Simulation summary

Compound  Space group  Case  Theory  Remark  E$_{b}$ of interstitial O to the vacancy (no ZPE, E$_{b}$ > 0 for attraction) [eV]  ZPE-corrected binding energy of interstitial oxygen to the vacancy (positive for attraction) [eV]
W2C  P-31m  O trapped at a vacancy of W, O next to 3 W and 1 C  r²SCAN  not checked against measurements  1.34  1.35